Computed values

When ThCuRbTe3 (space group Cmcm) is calculated with r2SCAN+rVV10, the electron density of states mass is 0.86 m_e, the effective density of conduction states at 300 K is 2e+19 per cm³, the distance to the next conduction band is 0.16 eV, the hole mass is 0.75 m_e, the hole density of states mass is 1.2 m_e and the effective density of valence states at 300 K is 3.2e+19 per cm³.
We ran DFT (r2SCAN) on Mg3Y4 (space group I4/mmm) and found that its mean Bader basin volume (Y) is 26.9 Å³ and its mean Bader basin volume (Mg) is 29.7 Å³.
When Au6Cu5As (space group Immm) is calculated with DFT (r2SCAN), the mean interband ε2 from 800 to 2500 nm is 60.
When CoAg2Cl4 (space group I-42m) is calculated with r2SCAN+U+rVV10, the hole mass (in the ab plane) is 1.6 m_e and the hole mass (along c) is 4.1 m_e.
We ran hybrid DFT (HSE06) on PtSrF6 (space group P-31c) and found that its calculated band gap is 4.9 eV.
We ran DFT (r2SCAN) on In7Zr3 (space group C2/m) and found that its unscreened plasma energy of free electrons is 3.68 eV, its least unscreened plasma energy over polarisations is 3.23 eV, its lowest plasmon is 13.12 eV, its sunlight absorbed by an opaque piece is 42 %, its daylight through a 10 nm film is 18 % and its width of hyperbolic range is 0.00 eV.
We ran hybrid DFT (HSE06) on chalcopyrite CaGeN2 and found that its calculated least direct gap is 4.03 eV and its calculated band gap with spin-orbit coupling is 4.03 eV.
When quaternary Heusler GaCoFeCr is calculated with DFT (r2SCAN), the electrons per atom (filled shells, Ga 4s) is 1.2, the band centre from the Fermi level (filled shells, Ga 4s) is -7.70 eV, the electrons per atom (filled shells, Ga 4p) is 2.7 and the band centre from the Fermi level (filled shells, Ga 4p) is -3.80 eV.
When BiLa3K4S8 (space group R-3m) is calculated with hybrid DFT (HSE06), the calculated band gap with spin-orbit coupling is 2.94 eV.
When C22H18F4I2N2S2 (space group P-1) is calculated with r2SCAN+rVV10, the nearest neighbours (C–I) is 2.08 Å.
When Sn3AgSr (space group Cmcm) is calculated with DFT (r2SCAN), the permittivity at 633 nm (ε1) is 2.9 and the permittivity at 633 nm (ε2) is 19.
We ran DFT (r2SCAN) on NH5AlBP2O9 (space group P21/c) and found that its formation energy is -2.0 eV/atom.